{"compound": "Ba4Ag2Au5", "space_group": "P2/m", "method": "r²SCAN", "Ba 5d PDOS at EF (states/eV/Ba atom)": 0.41, "Ag 4d PDOS at EF (states/eV/Ag atom)": 0.019, "Au 5d PDOS at EF (states/eV/Au atom)": 0.023}
{"compound": "Ti3Rh2Pd2", "space_group": "C2/m", "method": "r²SCAN", "Ti 3d PDOS at EF (states/eV/Ti atom)": 1.17, "Rh 4d PDOS at EF (states/eV/Rh atom)": 0.39, "Pd 4d PDOS at EF (states/eV/Pd atom)": 0.20}
{"compound": "LaScS2", "space_group": "R3m, no. 160", "method": "r²SCAN", "La 5d PDOS at EF (states/eV/La atom)": 0.42, "La 4f PDOS at EF (states/eV/La atom)": 0.10, "Sc 3d PDOS at EF (states/eV/Sc atom)": 0.46, "S 3p PDOS at EF (states/eV/S atom)": 0.025}
{"compound": "Ba5MgIn4", "space_group": "P4/mmm, no. 123", "method": "r²SCAN", "Ba 5d PDOS at EF (states/eV/Ba atom)": 0.59, "In 5s PDOS at EF (states/eV/In atom)": 0.040, "In 5p PDOS at EF (states/eV/In atom)": 0.88}
{"compound": "NiCu3Al6", "space_group": "P3m1", "method": "r²SCAN", "Ni 3d PDOS at EF (states/eV/Ni atom)": 0.31, "Cu 3d PDOS at EF (states/eV/Cu atom)": 0.069, "Al 3p PDOS at EF (states/eV/Al atom)": 0.25}
{"compound": "VWCr2", "space_group": "F-43m, no. 216", "method": "r²SCAN", "V 3d PDOS at EF (states/eV/V atom)": 0.76, "W 5d PDOS at EF (states/eV/W atom)": 0.54, "Cr 3d PDOS at EF (states/eV/Cr atom)": 0.69}
{"compound": "YScMg4", "space_group": "Immm", "method": "r²SCAN", "Y 4d PDOS at EF (states/eV/Y atom)": 1.40, "Sc 3d PDOS at EF (states/eV/Sc atom)": 1.33}
{"compound": "Fr2TlCuBr6", "space_group": "Fm-3m", "method": "r²SCAN+rVV10", "Tl 6s PDOS at EF (states/eV/Tl atom)": 0.10, "Tl 6p PDOS at EF (states/eV/Tl atom)": 0.039, "Cu 3d PDOS at EF (states/eV/Cu atom)": 1.19, "Br 4p PDOS at EF (states/eV/Br atom)": 0.26}
{"compound": "YNi2Ge3", "space_group": "I4/mmm", "method": "r²SCAN", "Y 4d PDOS at EF (states/eV/Y atom)": 0.60, "Ni 3d PDOS at EF (states/eV/Ni atom)": 0.58, "Ge 4s PDOS at EF (states/eV/Ge atom)": 0.039, "Ge 4p PDOS at EF (states/eV/Ge atom)": 0.28}
{"compound": "Sn5SbTe4", "space_group": "I4/m, no. 87", "method": "r²SCAN+rVV10", "Sn 5s PDOS at EF (states/eV/Sn atom)": 0.15, "Sn 5p PDOS at EF (states/eV/Sn atom)": 0.16, "Sb 5s PDOS at EF (states/eV/Sb atom)": 0.034, "Sb 5p PDOS at EF (states/eV/Sb atom)": 0.67, "Te 5s PDOS at EF (states/eV/Te atom)": 0.017, "Te 5p PDOS at EF (states/eV/Te atom)": 0.29}
{"compound": "CoPd2Pt", "space_group": "P4/mmm, no. 123", "method": "r²SCAN", "Co 3d PDOS at EF (states/eV/Co atom)": 1.33, "Pd 4d PDOS at EF (states/eV/Pd atom)": 0.52, "Pt 5d PDOS at EF (states/eV/Pt atom)": 0.81}
{"compound": "Ag2Sn3Se8", "space_group": "C2/m", "method": "r²SCAN+rVV10", "Ag 4d PDOS at EF (states/eV/Ag atom)": 0.24, "Sn 5s PDOS at EF (states/eV/Sn atom)": 0.011, "Sn 5p PDOS at EF (states/eV/Sn atom)": 0.023, "Se 4p PDOS at EF (states/eV/Se atom)": 0.40}
{"compound": "Ba2Au3Ga5", "space_group": "Ibam, no. 72", "method": "r²SCAN", "Ba 5d PDOS at EF (states/eV/Ba atom)": 0.55, "Au 5d PDOS at EF (states/eV/Au atom)": 0.10, "Ga 4s PDOS at EF (states/eV/Ga atom)": 0.051, "Ga 4p PDOS at EF (states/eV/Ga atom)": 0.48}
{"compound": "Ca2Ag3Al2", "space_group": "C2/m", "method": "r²SCAN", "Ca 3d PDOS at EF (states/eV/Ca atom)": 0.42, "Ag 4d PDOS at EF (states/eV/Ag atom)": 0.055, "Al 3p PDOS at EF (states/eV/Al atom)": 0.73}
{"compound": "ZrAsTe", "space_group": "Immm, no. 71", "method": "r²SCAN", "Zr 4d PDOS at EF (states/eV/Zr atom)": 0.14, "As 4s PDOS at EF (states/eV/As atom)": 0.001, "As 4p PDOS at EF (states/eV/As atom)": 0.096, "Te 5s PDOS at EF (states/eV/Te atom)": 0.001, "Te 5p PDOS at EF (states/eV/Te atom)": 0.12}
{"compound": "Fe5Co6Rh", "space_group": "Cmmm, no. 65", "method": "r²SCAN", "Fe 3d PDOS at EF (states/eV/Fe atom)": 0.39, "Co 3d PDOS at EF (states/eV/Co atom)": 0.37, "Rh 4d PDOS at EF (states/eV/Rh atom)": 1.06}